Computed values

Calculations on a Si dangling bond (backed by three Si, a model of the Pb1 centre) with added H near the interface of (001) silicon with a SiO2 overlayer (0.7 Å into the Si from interface 2) with r2SCAN meta-GGA (remark: one site in one model; a lower structure may be missing; the same calculation in HSE06 missed its lab check) yield a binding energy (positive if bound) relative to interstitial H 7.1 Å into the Si (Fermi level at the VBM of Si) of 2.21 eV, a binding energy (positive if bound) relative to interstitial H 7.1 Å into the Si (Fermi level at mid-gap of Si) of 2.59 eV and a binding energy (positive if bound) relative to interstitial H 7.1 Å into the Si (Fermi level at the CBM of Si) of 2.54 eV.